Calculated properties

Cd$_{3}$HgSSe$_{3}$ (Pm) / Stillinger-Weber (force field) / V/N: 27 Å³/atom
CdLaLuSiO6 (R3) / r2SCAN+D4 / V/N: 12 Å³/atom